Simulation summary

rhombohedral BTO, +3% biaxial strain parallel to (0001), zero out-of-plane strain
functional: GGA-PBE
calculated E_gap: 2.72 eV
observed: unstrained BaTiO3 (perovskite, P4mm): band gap = 3.3 eV (approximate)

cubic perovskite sodium tantalum oxide, +3% shear deformation between [110] and [001]
functional: DFT-LDA
calculated E_gap: 2.17 eV
observed: unstrained NaTaO3 (orthorhombic, Pnma): band gap = 4.1 eV (direct)

Ta2S5 (Pbam, #55)
functional: RPBE
CBM effective mass: 0.43 m_0

CuCrWS4 (P2/m, #10)
functional: MACE-MPA-0 (machine-learned potential)
volume: 20.1 Å^3/atom